DFT results

formula, space group, system, theory, remark, result, experiment
(100) monoclinic ZrNa4CO6 surface, "C2, monoclinic", thickness t = 4.7 Å, PBE0@PBE, -, calculated E_gap 4.64 eV, -
AuCu2, P-3m1, "(11-20) surface, 4.1 Å film", EAM (force field), -, surface formation energy 1.68 J/m^2, -
(110) zinc-blende GaAs surface, "F-43m, cubic", thickness t = 12.2 Å, PBEsol+D3(BJ)+SOC, -, valence band maximum below the vacuum level 4.92 eV, "ionisation energy 5.49 eV ((110) face, photothreshold)"
(100) tetragonal CuRbTe surface, "P4/nmm, tetragonal", thickness t = 9.4 Å, DFT (PBE), -, valence band maximum below the vacuum level 2.86 eV, -
HfZrN2, P-6m2, "V substituting for Zr, 1 in 9", DFT (PBEsol), -, density of states N(E) averaged over approximately E_F ± 0.4 eV 0.283 states/eV per atom, -
paraelectric SbSI, "Pnma, orthorhombic", "Se_{I}, 1 of 8 replaced", mBJ, -, total spin magnetic moment of the cell 1 Bohr magnetons; largest local magnetic moment (spin contribution) 0.542 Bohr magnetons, -
β-Ga2O3, -, -, PW91, doubtful: it includes the strain energy of another functional's geometry, formation enthalpy -1.80 eV/atom, "formation enthalpy -2.2576 eV/atom (β, monoclinic)"
monoclinic ordered Sn0.25Ge0.75C, "Pm, monoclinic", -, PET-OMat-S (machine-learned potential), -, formation enthalpy 0.58 eV/atom, -